Compound & Symmetry & Theory & Result \\
\hline
LaRhSi & I41md & r2SCAN & magnetic moment 0.00 μB/atom \\
gold deposited at 0.001 monolayers per second on the (100) surface of palladium held at 325 K and +2% strain & - & PBE hop and exchange barriers with kinetic Monte Carlo & atoms swapped into the seed 0.4 % \\